Simulation summary

ordered PdIn₀.₅Ga₀.₅ (P6₃/mmc), (112̄0)-oriented surface, thickness t = 8.3 Å by optPBE-vdW -> work function 4.6 eV
Mg8Ag2In (Imm2) by DFT-LDA -> density of states within about 0.4 eV of the Fermi level 0.308 states/eV per atom
NiAs-type magnesium telluride (P6₃/mmc), substitutional Rh on the Mg site, 1 out of 18 by HSE (remark: doubtful: it includes the strain energy of another functional's geometry) -> substitution energy 2.0 eV
TiSrN₂ (P4/nmm), (100)-oriented surface, thickness t = 13.5 Å by HSE12+SOC -> electron affinity 1.4 eV
Bi₃Hf₂Cu (P4̄m2), substitutional Zn on the Cu site, 1 out of 4 by vdW-DF -> density of states within about 0.4 eV of the Fermi level 0.555 states/eV per atom
AlNdH₆ (R3̄m) by HSE -> calculated band gap 0.0 eV
HfVO4 (C2/m), Bi substituting for V, 1 in 6 by r2SCAN+D3(BJ) -> net spin moment of the cell 4 μB, largest spin moment on one atom 0.793 μB
Ge₂SbS₃ (P1̄), substitutional Se on the Sb site, 1 out of 6 by DFT-LDA -> density of states within about 0.4 eV of the Fermi level 0.191 states/eV per atom
Pd₃B (Pnma), substitutional Ag on the Pd site (14-fold site), 4.17% Ag-doped by HSE -> density of states within about 0.4 eV of the Fermi level 0.276 states/eV per atom
SnV₃O₈ (P1) by r²SCAN -> calculated widest gap near the Fermi level 0.282 eV, calculated gap between filled and empty levels 0.282 eV
RhRu₄Ti₅ (P4/mmm), (110)-oriented surface, thickness t = 4.3 Å by r²SCAN -> work function 4.4 eV
SrH₄N₂ (I4₁/amd), (001)-oriented surface, thickness t = 8.2 Å by optPBE-vdW -> calculated smallest direct gap 1.913 eV
Pd₃Co (I4/mmm), substitutional Li on the Pd site (site 2 of 2), 1 out of 24 by r²SCAN -> density of states within about 0.4 eV of the Fermi level 0.875 states/eV per atom, spin polarisation near the Fermi level -48.29 %, net spin moment of the cell 23.19 μB, largest spin moment on one atom 2.353 μB
zinc-blende InAs (F-43m), W substituting for In, 1 in 16 by BLYP (remark: doubtful) -> net spin moment of the cell 1.074 μB, largest spin moment on one atom 0.713 μB
InCu₅ (P6̄2m) by DFT-LDA -> density of states within about 0.2 eV of the Fermi level 0.295 states/eV per atom
InAg₂ (P6̄m2), substitutional Sn on the In site (site 1 of 3), 1 out of 16 by GGA-PBEsol -> substitution energy 0.2 eV
Zn₅VHf₆ (Cmmm), (010)-oriented surface, thickness t = 6.9 Å by GGA-PBEsol -> mean distance to the nearest neighbour 2.763 Å, distance between the film's outermost nuclei 4.727 Å, shortest distance between two atoms 2.702 Å
ordered Sc₀.₅Al₀.₅N (Pmc2₁), substitutional Ge on the Al site, 1 out of 8 by r²SCAN (remark: doubtful: the moment doesn't fit the electron count, so bands are partly filled on this k-mesh) -> calculated widest gap near the Fermi level 2.281 eV, calculated gap between filled and empty levels 0.000 eV
InSc₅N₆ (P2/m) by r²SCAN -> calculated widest gap near the Fermi level 0.917 eV, calculated gap between filled and empty levels 0.917 eV
hcp Al (P63/mmc) by r²SCAN -> lattice constant a 2.821 Å, lattice constant c 4.635 Å
CrW₂S₄Se₂ (P3m1), neutral Cr interstitial, 36 atoms/cell by DFT-LDA (remark: doubtful: the moment doesn't fit the electron count, so bands are partly filled on this k-mesh) -> net spin moment of the cell 5.125 μB, largest spin moment on one atom 3.737 μB
Mo₃TiS₆Se₂ (Pm) by vdW-DF-C09 -> density of states within about 0.4 eV of the Fermi level 0.333 states/eV per atom
AgCoHf₄ (P4/mmm), (110)-oriented surface, thickness t = 8.9 Å by DFT-LDA -> work function 3.6 eV
AgAu₄ (C2/m), substitutional Cd on the Au site, 1 out of 24 by GGA-PBEsol -> density of states within about 0.4 eV of the Fermi level 0.275 states/eV per atom
BiAg₅Sc₆ (C2/m), substitutional Nb on the Sc site (next to 6 Ag, 2 Bi and 6 Sc), 1 out of 12 by r²SCAN -> density of states within about 0.4 eV of the Fermi level 0.805 states/eV per atom
L21 AlCo₂Ta, substitutional Sc on the Ta site, 1 out of 8 by GGA-PBEsol -> substitution energy -0.6 eV
Fe₆ZrGe₆ (P6/mmm), (101̄1)-oriented surface, thickness t = 11.3 Å by r²SCAN (remark: not the ground state; doubtful) -> surface energy 1.4 J/m2
SnRh₂Ca₂SiN₂ (P2₁/m) by GGA-PBEsol -> volume 17 Å³/atom
NbRhPtCu (I-4m2) by HSE (remark: doubtful: it includes the strain energy of another functional's geometry) -> formation energy -0.6 eV/atom
Al₃Mn, slab cut parallel to the (100) plane, ~9 Å thick by GGA-PBEsol -> lattice constant a 6.198 Å, lattice constant b 6.612 Å, mean distance to the nearest neighbour 2.390 Å, height between the outermost atoms 7.802 Å
Rh2Ni2AsP (P4mm), Cu substituting for Rh (next to 1 P), 1 in 8 by SCAN (remark: doubtful: it includes the strain energy of another functional's geometry) -> substitution energy 1.8 eV
MnLiF₄ (P2₁/c) by GGA-PBEsol -> volume 11 Å³/atom